Relaxed structures from a DFT study of Ge at the coincidence interface of Mo(110) with bcc Ta(110)

They can include metastable forms and reference structures, such as a clean host or a free molecule. Learned potentials proposed many of the starting structures, and made any amorphous part.

A periodic cell (GeMo54Ta32), relaxed in r2SCAN with the first 17 atoms held:
87
Lattice="8.1857 0 0 -2.7286 7.7175 0 -0.6268 1.2572 22.9193" pbc="T T T"
Ta 3.364 1.287 19.558
Ta 6.138 2.074 19.581
Ta 0.764 3.126 19.567
Ta 3.575 4.18 19.581
Ta -1.836 4.964 19.558
Ta 0.819 6.128 19.581
Ta 3.491 6.987 19.611
Ta -2.021 7.843 19.581
Mo 5.173 5.881 21.932
Mo 1.683 8.348 21.932
Mo 3.439 3.192 22.01
Mo 6.141 3.328 22.01
Mo -0.281 5.822 22.01
Mo 2.494 5.797 21.977
Mo -1.053 8.415 22.01
Mo 4.36 8.436 21.977
Mo 0.693 3.268 22.154
Mo 3.212 0.731 1.299
Mo 0.444 0.757 1.316
Mo 5.919 0.759 1.312
Mo 2.264 3.327 1.309
Mo 4.981 3.339 1.317
Mo -0.505 3.361 1.3
Mo -1.379 5.914 1.317
Mo 1.367 5.89 1.313
Mo 4.088 5.902 1.284
Mo 1.375 2.07 3.516
Mo 4.105 2.072 3.521
Mo 6.831 2.069 3.527
Mo 0.469 4.644 3.523
Mo 3.194 4.643 3.53
Mo 5.917 4.647 3.526
Mo -0.444 7.213 3.521
Mo 2.29 7.211 3.52
Mo 5.013 7.216 3.534
Mo 0.488 0.814 5.759
Mo 3.219 0.816 5.756
Mo 5.945 0.817 5.759
Mo -0.419 3.387 5.756
Mo 2.31 3.389 5.759
Mo 5.036 3.388 5.757
Mo -1.328 5.962 5.757
Mo 1.399 5.961 5.758
Mo 4.124 5.964 5.755
Mo 1.411 2.13 8.001
Mo 4.139 2.117 7.971
Mo 6.872 2.119 7.98
Mo 0.518 4.7 7.978
Mo 3.229 4.694 7.982
Mo 5.966 4.702 7.962
Mo -0.393 7.284 7.961
Mo 2.332 7.266 8
Mo 5.054 7.283 7.98
Mo 5.062 3.421 10.145
Mo -1.267 6.044 10.127
Mo 0.539 0.868 10.207
Mo 3.262 0.876 10.209
Mo 5.979 0.888 10.216
Mo -0.365 3.442 10.211
Mo 2.366 3.441 10.215
Mo 1.433 6.023 10.207
Mo 4.162 6.027 10.21
Ge 5.997 4.742 12.156
Ta 7.04 2.256 12.54
Ta 0.501 4.685 12.489
Ta 3.305 4.896 12.538
Ta 5.05 7.26 12.482
Ta 1.584 2.133 12.575
Ta 4.311 2.355 12.584
Ta -0.429 7.228 12.573
Ta 2.28 7.43 12.57
Ta 6.151 4.943 14.772
Ta 3.369 1.05 14.969
Ta 0.539 3.109 15.039
Ta 0.801 5.965 14.985
Ta 3.561 6.761 15.028
Ta -2.04 7.942 14.988
Ta 6.049 1.926 15.066
Ta 3.35 3.875 15.07
Ta 7.533 1.122 17.292
Ta 2.051 2.117 17.306
Ta 4.82 3.061 17.31
Ta -0.664 4.052 17.258
Ta 2.098 5.019 17.297
Ta 4.881 5.927 17.258
Ta -0.632 6.938 17.288
Ta 2.082 7.886 17.29

A periodic cell (GeMo54Ta32), relaxed in r2SCAN with the first 17 atoms held:
87
Lattice="8.1857 0 0 -2.7286 7.7175 0 -0.6268 1.2572 22.9193" pbc="T T T"
Ta 3.364 1.287 19.558
Ta 6.138 2.074 19.581
Ta 0.764 3.126 19.567
Ta 3.575 4.18 19.581
Ta -1.836 4.964 19.558
Ta 0.819 6.128 19.581
Ta 3.491 6.987 19.611
Ta -2.021 7.843 19.581
Mo 5.173 5.881 21.932
Mo 1.683 8.348 21.932
Mo 3.439 3.192 22.01
Mo 6.141 3.328 22.01
Mo -0.281 5.822 22.01
Mo 2.494 5.797 21.977
Mo -1.053 8.415 22.01
Mo 4.36 8.436 21.977
Mo 0.693 3.268 22.154
Mo 0.422 0.72 1.316
Mo 3.186 0.695 1.299
Mo 5.893 0.72 1.311
Mo -0.53 3.325 1.307
Mo 2.238 3.293 1.31
Mo 4.955 3.3 1.32
Mo -1.409 5.875 1.308
Mo 1.337 5.857 1.318
Mo 4.061 5.866 1.293
Mo 1.331 2.011 3.518
Mo 4.063 2.015 3.517
Mo 6.792 2.009 3.522
Mo 0.429 4.582 3.536
Mo 3.15 4.586 3.529
Mo 5.874 4.59 3.53
Mo -0.487 7.153 3.524
Mo 2.247 7.152 3.522
Mo 4.966 7.16 3.543
Mo 3.144 0.713 5.732
Mo 4.983 3.314 5.732
Mo 0.423 0.725 5.752
Mo 5.866 0.739 5.78
Mo -0.486 3.306 5.752
Mo 2.26 3.29 5.782
Mo -1.394 5.873 5.759
Mo 1.332 5.872 5.751
Mo 4.066 5.876 5.751
Mo 1.312 2.017 7.972
Ge 4.065 2.018 7.984
Mo 6.822 2.017 7.977
Mo 0.426 4.594 7.984
Mo 3.144 4.616 7.979
Mo 5.881 4.587 7.987
Mo 2.253 7.139 7.972
Mo -0.472 7.178 7.966
Mo 4.978 7.164 7.984
Mo 0.444 0.712 10.189
Mo 3.147 0.721 10.198
Mo 5.863 0.746 10.168
Mo -0.468 3.298 10.187
Mo 2.262 3.289 10.17
Mo 4.988 3.324 10.214
Mo -1.395 5.872 10.187
Mo 1.311 5.886 10.192
Mo 4.051 5.888 10.187
Mo 5.813 4.499 12.441
Ta 1.429 2.004 12.539
Ta 6.905 1.97 12.473
Ta 4.131 2.113 12.478
Ta 0.313 4.569 12.488
Ta 3.07 4.682 12.479
Ta 4.997 7.055 12.474
Ta 2.204 7.249 12.535
Ta -0.497 7.137 12.585
Ta -1.854 5.182 14.939
Ta 3.398 1.08 14.978
Ta 6.062 2.165 15.035
Ta 0.697 3.158 15.026
Ta 3.575 3.959 15.04
Ta 0.912 5.974 14.969
Ta 3.561 6.919 15.011
Ta -2.06 8.049 14.97
Ta 7.547 1.189 17.286
Ta 2.089 2.154 17.294
Ta 4.856 3.109 17.271
Ta -0.583 4.087 17.266
Ta 2.162 5.05 17.292
Ta 4.887 6.013 17.266
Ta -0.599 6.976 17.275
Ta 2.11 7.923 17.281

A periodic cell (GeMo54Ta32), relaxed in r2SCAN with the first 17 atoms held:
87
Lattice="8.1857 0 0 -2.7286 7.7175 0 -0.6268 1.2572 22.9193" pbc="T T T"
Ta 3.364 1.287 19.558
Ta 6.138 2.074 19.581
Ta 0.764 3.126 19.567
Ta 3.575 4.18 19.581
Ta -1.836 4.964 19.558
Ta 0.819 6.128 19.581
Ta 3.491 6.987 19.611
Ta -2.021 7.843 19.581
Mo 5.173 5.881 21.932
Mo 1.683 8.348 21.932
Mo 3.439 3.192 22.01
Mo 6.141 3.328 22.01
Mo -0.281 5.822 22.01
Mo 2.494 5.797 21.977
Mo -1.053 8.415 22.01
Mo 4.36 8.436 21.977
Mo 0.693 3.268 22.154
Mo 0.417 0.719 1.313
Mo 3.184 0.692 1.304
Mo 5.891 0.717 1.307
Mo -0.531 3.321 1.304
Mo 2.235 3.291 1.306
Mo 4.954 3.298 1.32
Mo -1.411 5.875 1.315
Mo 1.336 5.852 1.314
Mo 4.057 5.864 1.291
Mo 1.331 2.005 3.526
Mo 4.056 2.009 3.52
Mo 6.784 2.006 3.53
Mo 0.42 4.58 3.527
Mo 3.148 4.58 3.535
Mo 5.87 4.582 3.529
Mo -0.493 7.149 3.522
Mo 2.239 7.149 3.53
Mo 4.965 7.152 3.534
Mo 0.416 0.725 5.755
Mo 3.15 0.723 5.762
Mo 5.881 0.715 5.773
Mo -0.491 3.291 5.755
Mo 2.231 3.299 5.774
Mo 4.965 3.292 5.76
Mo -1.4 5.867 5.76
Mo 1.333 5.867 5.754
Mo 4.054 5.866 5.753
Mo 1.333 2.008 7.978
Mo 4.056 2.006 7.982
Mo 6.782 2.005 7.983
Mo 0.399 4.596 8.011
Mo 3.144 4.576 7.985
Mo 5.865 4.568 7.965
Mo 4.987 7.14 8.012
Mo -0.482 7.162 7.954
Mo 2.237 7.155 7.979
Mo 0.433 0.728 10.178
Mo 3.144 0.715 10.196
Mo 5.884 0.725 10.197
Mo -0.469 3.264 10.174
Mo 2.238 3.303 10.197
Mo 4.981 3.316 10.211
Ge -1.405 5.857 10.249
Mo 1.329 5.883 10.18
Mo 4.021 5.876 10.173
Ta 0.282 4.593 12.45
Ta 5.03 7.03 12.436
Ta 6.909 1.945 12.5
Ta 1.433 2.029 12.548
Ta 4.128 2.106 12.492
Mo 5.79 4.462 12.455
Ta 3.046 4.674 12.503
Ta 2.227 7.26 12.545
Ta -0.466 7.18 12.591
Ta -1.855 5.186 14.926
Ta 3.407 1.099 15
Ta 6.059 2.175 15.045
Ta 0.694 3.18 15.014
Ta 3.577 3.963 15.049
Ta 0.907 5.995 14.951
Ta 3.58 6.927 14.999
Ta -2.04 8.054 14.95
Ta 7.553 1.188 17.284
Ta 2.086 2.163 17.298
Ta 4.857 3.113 17.272
Ta -0.582 4.094 17.262
Ta 2.157 5.056 17.29
Ta 4.892 6.019 17.262
Ta -0.593 6.983 17.272
Ta 2.12 7.924 17.283

A periodic cell (GeMo54Ta32), relaxed in r2SCAN with the first 17 atoms held:
87
Lattice="8.1857 0 0 -2.7286 7.7175 0 -0.6268 1.2572 22.9193" pbc="T T T"
Ta 3.364 1.287 19.558
Ta 6.138 2.074 19.581
Ta 0.764 3.126 19.567
Ta 3.575 4.18 19.581
Ta -1.836 4.964 19.558
Ta 0.819 6.128 19.581
Ta 3.491 6.987 19.611
Ta -2.021 7.843 19.581
Mo 5.173 5.881 21.932
Mo 1.683 8.348 21.932
Mo 3.439 3.192 22.01
Mo 6.141 3.328 22.01
Mo -0.281 5.822 22.01
Mo 2.494 5.797 21.977
Mo -1.053 8.415 22.01
Mo 4.36 8.436 21.977
Mo 0.693 3.268 22.154
Mo 0.416 0.718 1.312
Mo 3.183 0.689 1.301
Mo 5.887 0.717 1.315
Mo -0.534 3.32 1.308
Mo 2.239 3.287 1.314
Mo 4.955 3.297 1.312
Mo -1.41 5.874 1.316
Mo 1.336 5.85 1.314
Mo 4.059 5.862 1.293
Mo 1.326 2.005 3.52
Mo 4.058 2.006 3.525
Mo 6.788 1.996 3.539
Mo 0.42 4.574 3.521
Mo 3.14 4.579 3.543
Mo 5.865 4.576 3.531
Mo -0.495 7.145 3.516
Mo 2.242 7.145 3.524
Mo 4.962 7.147 3.53
Mo 3.157 0.73 5.732
Mo -1.414 5.842 5.731
Mo 0.43 0.703 5.784
Mo 5.872 0.719 5.754
Mo -0.501 3.288 5.753
Mo 2.239 3.289 5.752
Mo 4.964 3.286 5.757
Mo 1.312 5.87 5.781
Mo 4.053 5.856 5.753
Mo 1.314 2.024 7.974
Mo 4.041 1.982 7.982
Mo 6.779 1.998 7.99
Mo 0.421 4.547 7.973
Mo 3.142 4.568 7.991
Mo 5.878 4.584 7.988
Ge -0.491 7.148 7.967
Mo 2.261 7.145 7.972
Mo 4.938 7.142 7.975
Mo 0.462 0.675 10.165
Mo 3.152 0.724 10.197
Mo 5.88 0.709 10.196
Mo -0.483 3.277 10.189
Mo 2.227 3.29 10.196
Mo 4.967 3.293 10.214
Mo -1.415 5.84 10.194
Mo 1.272 5.889 10.166
Mo 4.037 5.866 10.189
Mo 5.795 4.468 12.448
Ta 6.904 1.934 12.467
Ta 1.423 1.991 12.534
Ta 4.127 2.102 12.487
Ta 0.284 4.556 12.503
Ta 3.042 4.668 12.469
Ta 4.998 7.018 12.489
Ta 2.195 7.237 12.53
Ta -0.5 7.13 12.579
Ta -1.85 5.191 14.936
Ta 3.405 1.092 14.98
Ta 6.076 2.186 15.035
Ta 0.718 3.162 15.031
Ta 3.583 3.98 15.038
Ta 0.911 5.984 14.964
Ta 3.555 6.943 15.015
Ta -2.053 8.053 14.963
Ta 7.551 1.196 17.286
Ta 2.093 2.16 17.293
Ta 4.86 3.118 17.268
Ta -0.578 4.093 17.267
Ta 2.165 5.056 17.292
Ta 4.889 6.024 17.267
Ta -0.595 6.981 17.274
Ta 2.115 7.93 17.281

A periodic cell (GeMo54Ta32), relaxed in r2SCAN with the first 17 atoms held:
87
Lattice="8.1857 0 0 -2.7286 7.7175 0 -0.6268 1.2572 22.9193" pbc="T T T"
Ta 3.364 1.287 19.558
Ta 6.138 2.074 19.581
Ta 0.764 3.126 19.567
Ta 3.575 4.18 19.581
Ta -1.836 4.964 19.558
Ta 0.819 6.128 19.581
Ta 3.491 6.987 19.611
Ta -2.021 7.843 19.581
Mo 5.173 5.881 21.932
Mo 1.683 8.348 21.932
Mo 3.439 3.192 22.01
Mo 6.141 3.328 22.01
Mo -0.281 5.822 22.01
Mo 2.494 5.797 21.977
Mo -1.053 8.415 22.01
Mo 4.36 8.436 21.977
Mo 0.693 3.268 22.154
Mo 0.416 0.721 1.315
Mo 3.184 0.692 1.304
Mo 5.888 0.719 1.304
Mo -0.532 3.324 1.303
Mo 2.237 3.29 1.31
Mo 4.956 3.299 1.322
Mo -1.411 5.877 1.315
Mo 1.335 5.853 1.313
Mo 4.056 5.866 1.293
Mo 1.331 2.006 3.52
Mo 4.052 2.015 3.535
Mo 6.784 2.005 3.527
Mo 0.42 4.583 3.519
Mo 3.149 4.582 3.529
Mo 5.867 4.583 3.525
Mo -0.495 7.154 3.516
Mo 2.243 7.153 3.528
Mo 4.97 7.151 3.543
Mo -0.502 3.283 5.73
Mo 1.34 5.886 5.73
Mo 0.413 0.723 5.752
Mo 3.153 0.725 5.755
Mo 5.875 0.725 5.757
Mo 2.221 3.308 5.78
Mo 4.966 3.292 5.751
Mo -1.384 5.861 5.782
Mo 4.056 5.874 5.751
Mo 1.338 1.986 7.974
Mo 4.055 2.007 7.981
Mo 6.789 2.019 7.986
Ge 0.417 4.581 7.977
Mo 3.174 4.582 7.977
Mo 5.848 4.59 7.975
Mo 2.233 7.148 7.977
Mo -0.496 7.182 7.962
Mo 4.968 7.158 7.985
Mo 0.437 0.706 10.189
Mo 3.153 0.726 10.19
Mo 5.881 0.722 10.199
Mo -0.489 3.28 10.197
Mo 2.202 3.321 10.169
Mo 4.97 3.309 10.204
Mo -1.373 5.848 10.157
Mo 1.313 5.891 10.197
Mo 4.044 5.881 10.185
Mo 5.798 4.485 12.434
Ta 1.419 2.002 12.533
Ta 6.899 1.956 12.493
Ta 4.114 2.112 12.46
Ta 0.287 4.564 12.507
Ta 3.048 4.683 12.48
Ta 5.005 7.034 12.473
Ta 2.208 7.252 12.55
Ta -0.491 7.14 12.57
Ta -1.847 5.184 14.928
Ta 3.404 1.089 14.975
Ta 6.068 2.173 15.042
Ta 0.716 3.158 15.03
Ta 3.586 3.966 15.036
Ta 0.916 5.984 14.97
Ta 3.569 6.926 15.016
Ta -2.048 8.049 14.967
Ta 7.553 1.19 17.288
Ta 2.093 2.155 17.293
Ta 4.859 3.113 17.268
Ta -0.579 4.09 17.267
Ta 2.166 5.052 17.293
Ta 4.893 6.018 17.265
Ta -0.594 6.978 17.275
Ta 2.113 7.925 17.281

A periodic cell (GeMo54Ta32), relaxed in r2SCAN with the first 17 atoms held:
87
Lattice="8.1857 0 0 -2.7286 7.7175 0 -0.6268 1.2572 22.9193" pbc="T T T"
Ta 3.364 1.287 19.558
Ta 6.138 2.074 19.581
Ta 0.764 3.126 19.567
Ta 3.575 4.18 19.581
Ta -1.836 4.964 19.558
Ta 0.819 6.128 19.581
Ta 3.491 6.987 19.611
Ta -2.021 7.843 19.581
Mo 5.173 5.881 21.932
Mo 1.683 8.348 21.932
Mo 3.439 3.192 22.01
Mo 6.141 3.328 22.01
Mo -0.281 5.822 22.01
Mo 2.494 5.797 21.977
Mo -1.053 8.415 22.01
Mo 4.36 8.436 21.977
Mo 0.693 3.268 22.154
Mo 0.415 0.721 1.315
Mo 3.181 0.693 1.3
Mo 5.888 0.718 1.312
Mo -0.534 3.323 1.294
Mo 2.235 3.292 1.314
Mo 4.954 3.299 1.322
Mo -1.409 5.875 1.317
Mo 1.335 5.853 1.313
Mo 4.057 5.866 1.289
Mo 1.33 2.002 3.533
Mo 4.053 2.011 3.522
Mo 6.783 2.007 3.527
Mo 0.417 4.58 3.526
Mo 3.145 4.577 3.528
Mo 5.861 4.586 3.537
Mo -0.498 7.15 3.517
Mo 2.239 7.149 3.522
Mo 4.964 7.151 3.528
Mo 5.881 0.736 5.729
Mo 1.313 5.851 5.731
Mo 0.413 0.724 5.753
Mo 3.158 0.709 5.783
Mo -0.498 3.295 5.757
Mo 2.228 3.293 5.752
Mo 4.965 3.293 5.751
Mo -1.404 5.862 5.754
Mo 4.039 5.877 5.779
Mo 1.321 2.008 7.984
Mo 4.037 2.029 7.97
Mo 6.772 1.998 7.987
Mo 0.415 4.591 7.981
Mo 3.149 4.553 7.977
Mo 5.872 4.582 7.989
Mo -0.52 7.154 7.963
Ge 2.233 7.152 7.976
Mo 4.992 7.154 7.974
Mo 0.431 0.702 10.191
Mo 3.166 0.703 10.164
Mo 5.88 0.727 10.2
Mo -0.49 3.284 10.194
Mo 2.219 3.292 10.194
Mo 4.962 3.302 10.205
Mo -1.409 5.858 10.189
Mo 1.286 5.864 10.196
Mo 4.004 5.894 10.159
Mo 5.775 4.486 12.422
Ta 6.893 1.946 12.497
Ta 1.413 1.986 12.521
Ta 4.113 2.099 12.467
Ta 0.269 4.549 12.519
Ta 3.025 4.665 12.481
Ta 4.988 7.027 12.483
Ta 2.194 7.239 12.533
Ta -0.502 7.128 12.575
Ta -1.85 5.19 14.933
Ta 3.405 1.088 14.973
Ta 6.066 2.189 15.041
Ta 0.721 3.157 15.035
Ta 3.587 3.972 15.035
Ta 0.912 5.979 14.968
Ta 3.563 6.936 15.009
Ta -2.049 8.05 14.966
Ta 7.552 1.194 17.287
Ta 2.094 2.158 17.294
Ta 4.859 3.119 17.267
Ta -0.577 4.093 17.268
Ta 2.166 5.056 17.291
Ta 4.892 6.023 17.265
Ta -0.595 6.98 17.273
Ta 2.115 7.929 17.279

A periodic cell (GeMo54Ta32), relaxed in r2SCAN with the first 17 atoms held:
87
Lattice="8.1857 0 0 -2.7286 7.7175 0 -0.6268 1.2572 22.9193" pbc="T T T"
Ta 3.364 1.287 19.558
Ta 6.138 2.074 19.581
Ta 0.764 3.126 19.567
Ta 3.575 4.18 19.581
Ta -1.836 4.964 19.558
Ta 0.819 6.128 19.581
Ta 3.491 6.987 19.611
Ta -2.021 7.843 19.581
Mo 5.173 5.881 21.932
Mo 1.683 8.348 21.932
Mo 3.439 3.192 22.01
Mo 6.141 3.328 22.01
Mo -0.281 5.822 22.01
Mo 2.494 5.797 21.977
Mo -1.053 8.415 22.01
Mo 4.36 8.436 21.977
Mo 0.693 3.268 22.154
Mo 0.418 0.718 1.312
Mo 3.185 0.688 1.3
Mo 5.891 0.716 1.313
Mo -0.532 3.321 1.303
Mo 2.236 3.287 1.311
Mo 4.953 3.298 1.322
Mo 1.337 5.849 1.316
Mo -1.412 5.874 1.318
Mo 4.058 5.863 1.283
Mo 1.331 2.002 3.518
Mo 4.059 2.006 3.521
Mo 6.785 2 3.523
Mo 0.419 4.579 3.521
Mo 3.149 4.578 3.532
Mo 5.874 4.574 3.538
Mo -0.491 7.144 3.517
Mo 2.238 7.149 3.538
Mo 4.965 7.147 3.534
Mo 0.407 0.699 5.732
Mo 2.248 3.304 5.73
Mo 3.135 0.724 5.784
Mo 5.875 0.711 5.752
Mo -0.477 3.28 5.779
Mo 4.967 3.289 5.751
Mo -1.402 5.86 5.754
Mo 1.334 5.861 5.751
Mo 4.058 5.86 5.758
Ge 1.328 2.002 7.976
Mo 4.083 1.994 7.97
Mo 6.758 1.999 7.976
Mo 0.41 4.602 7.974
Mo 3.142 4.56 7.986
Mo 5.877 4.576 7.989
Mo -0.479 7.124 7.963
Mo 2.24 7.143 7.983
Mo 4.976 7.153 7.981
Mo 0.431 0.68 10.196
Mo 3.123 0.73 10.164
Mo 5.88 0.703 10.193
Mo -0.449 3.254 10.16
Mo 2.242 3.295 10.202
Mo 4.974 3.291 10.205
Mo -1.404 5.852 10.189
Mo 1.306 5.867 10.192
Mo 4.044 5.862 10.193
Mo 5.815 4.453 12.422
Ta 6.906 1.919 12.475
Ta 1.423 1.988 12.538
Ta 4.123 2.088 12.466
Ta 0.292 4.549 12.498
Ta 3.051 4.658 12.501
Ta 4.993 7.003 12.506
Ta 2.194 7.226 12.518
Ta -0.502 7.126 12.573
Ta -1.851 5.191 14.931
Ta 3.403 1.091 14.973
Ta 6.068 2.187 15.03
Ta 0.713 3.166 15.027
Ta 3.59 3.974 15.047
Ta 0.909 5.983 14.967
Ta 3.55 6.944 15.02
Ta -2.057 8.052 14.967
Ta 7.55 1.196 17.286
Ta 2.093 2.16 17.291
Ta 4.862 3.116 17.266
Ta -0.577 4.095 17.266
Ta 2.164 5.057 17.294
Ta 4.892 6.022 17.267
Ta -0.596 6.981 17.274
Ta 2.113 7.931 17.279

A slab (GeMo54Ta32), relaxed in r2SCAN with the first 17 atoms held:
87
Lattice="8.1857 0 0 -2.7286 7.7175 0 0 0 35.09" pbc="T T F"
Ta 0.708 0.125 13.314
Ta 3.364 1.287 13.292
Ta 6.138 2.074 13.314
Ta 0.764 3.126 13.301
Ta 3.575 4.18 13.314
Ta 6.35 4.964 13.292
Ta 0.819 6.128 13.314
Ta 3.491 6.987 13.344
Mo 4.412 0.63 15.666
Mo 1.676 0.697 15.743
Mo 7.089 0.718 15.71
Mo 3.439 3.192 15.743
Mo 6.141 3.328 15.743
Mo -0.281 5.822 15.743
Mo 2.494 5.797 15.71
Mo 5.173 5.881 15.666
Mo 0.693 3.268 15.888
Ta 4.872 0.215 6.508
Ta 7.597 1.195 6.508
Ta 2.142 2.146 6.511
Ta 4.863 3.117 6.508
Ta -0.601 4.087 6.507
Ta 2.131 5.037 6.51
Ta 4.854 6.017 6.505
Ta -0.596 6.976 6.507
Ta 0.763 0.216 8.708
Ta 3.491 1.193 8.711
Ta 6.223 2.143 8.707
Ta 0.77 3.117 8.716
Ta 3.502 4.09 8.711
Ta 6.234 5.042 8.707
Ta 0.778 6.018 8.709
Ta 3.499 6.975 8.706
Ta 4.85 0.234 11.01
Ta 7.582 1.181 11.013
Ta 2.122 2.16 11.03
Ta 4.867 3.118 11.015
Ta -0.584 4.075 11.018
Ta 2.136 5.059 11.021
Ta 4.873 6.005 11.005
Ta -0.598 6.973 11.014
Mo 2.555 1.946 17.948
Mo 3.427 7.118 17.942
Mo -0.212 1.974 17.965
Mo 5.261 1.971 17.96
Mo 1.607 4.545 17.961
Mo -1.164 4.575 17.955
Mo 4.323 4.551 17.968
Mo -2.04 7.131 17.963
Mo 0.706 7.105 17.965
Mo 1.603 0.681 20.171
Mo 4.336 0.684 20.178
Mo 7.064 0.686 20.183
Mo 0.699 3.256 20.173
Mo 3.427 3.263 20.171
Mo 6.152 3.257 20.176
Mo -0.213 5.833 20.173
Mo 2.517 5.831 20.183
Mo 5.239 5.834 20.18
Mo -0.222 1.971 22.408
Mo 2.515 1.97 22.419
Mo 5.247 1.97 22.406
Mo -1.126 4.545 22.412
Mo 4.335 4.544 22.409
Mo 1.601 4.55 22.408
Mo -2.034 7.114 22.409
Mo 0.699 7.113 22.406
Mo 3.424 7.115 22.412
Mo 1.613 0.695 24.63
Mo 3.414 3.243 24.63
Mo 4.348 0.672 24.657
Mo 7.068 0.689 24.651
Mo 0.678 3.268 24.658
Mo 6.144 3.253 24.65
Mo -0.216 5.838 24.652
Mo 2.51 5.818 24.651
Mo 5.24 5.829 24.654
Mo 2.515 1.966 26.742
Mo 5.256 1.949 26.774
Mo -0.233 1.989 26.77
Mo 4.289 4.477 26.792
Mo -1.155 4.563 26.848
Mo 1.58 4.551 26.773
Mo 0.713 7.103 26.777
Mo 3.446 7.095 26.849
Mo -1.994 7.178 26.793
Ge 5.236 5.829 28.667

A slab (GeMo54Ta32), relaxed in r2SCAN with the first 17 atoms held:
87
Lattice="8.1857 0 0 -2.7286 7.7175 0 0 0 35.09" pbc="T T F"
Ta 0.708 0.125 13.314
Ta 3.364 1.287 13.292
Ta 6.138 2.074 13.314
Ta 0.764 3.126 13.301
Ta 3.575 4.18 13.314
Ta 6.35 4.964 13.292
Ta 0.819 6.128 13.314
Ta 3.491 6.987 13.344
Mo 4.412 0.63 15.666
Mo 1.676 0.697 15.743
Mo 7.089 0.718 15.71
Mo 3.439 3.192 15.743
Mo 6.141 3.328 15.743
Mo -0.281 5.822 15.743
Mo 2.494 5.797 15.71
Mo 5.173 5.881 15.666
Mo 0.693 3.268 15.888
Ge 6.221 5.051 4.888
Ta 4.854 3.106 6.426
Ta -0.589 6.989 6.426
Ta 4.85 0.229 6.457
Ta 7.587 1.197 6.499
Ta 2.147 2.145 6.46
Ta -0.414 3.953 6.532
Ta 2.127 5.046 6.502
Ta 4.668 6.151 6.528
Ta 0.766 0.214 8.694
Ta 3.487 1.195 8.675
Ta 6.212 2.152 8.697
Ta 3.507 4.087 8.695
Ta 6.231 5.044 8.703
Ta 0.766 6.025 8.699
Ta 0.804 3.093 8.776
Ta 3.455 7.006 8.765
Ta 4.83 0.249 11.009
Ta 7.579 1.182 11.004
Ta 2.136 2.152 11.027
Ta 4.874 3.132 11.012
Ta -0.593 4.081 11.02
Ta 2.134 5.063 11.013
Ta 4.88 6.001 11.009
Ta -0.607 6.962 11.011
Mo 3.434 7.125 17.941
Mo -0.206 1.98 17.965
Mo 2.561 1.953 17.951
Mo 5.266 1.979 17.96
Mo -1.158 4.582 17.955
Mo 1.614 4.553 17.96
Mo 4.329 4.559 17.968
Mo -2.034 7.137 17.964
Mo 0.712 7.114 17.964
Mo 1.615 0.696 20.173
Mo 4.348 0.695 20.177
Mo 7.073 0.7 20.184
Mo 0.706 3.271 20.172
Mo 3.436 3.273 20.173
Mo 6.162 3.269 20.176
Mo -0.201 5.845 20.174
Mo 2.525 5.844 20.183
Mo 5.248 5.846 20.179
Mo -0.203 1.985 22.412
Mo 2.528 1.987 22.409
Mo 5.254 1.988 22.41
Mo -1.111 4.561 22.41
Mo 1.619 4.562 22.412
Mo 4.348 4.56 22.41
Mo -2.02 7.13 22.41
Mo 0.707 7.134 22.41
Mo 3.436 7.133 22.41
Mo 1.62 0.703 24.651
Mo 4.349 0.702 24.652
Mo 7.077 0.705 24.653
Mo 0.71 3.276 24.653
Mo 3.438 3.275 24.651
Mo 6.166 3.276 24.651
Mo -0.201 5.849 24.652
Mo 2.527 5.846 24.652
Mo 5.256 5.849 24.653
Mo -0.199 1.991 26.768
Mo 2.533 1.988 26.772
Mo 5.257 1.991 26.773
Mo -1.113 4.566 26.772
Mo 1.619 4.563 26.768
Mo 4.349 4.563 26.773
Mo -2.018 7.136 26.773
Mo 0.71 7.135 26.773
Mo 3.439 7.136 26.773
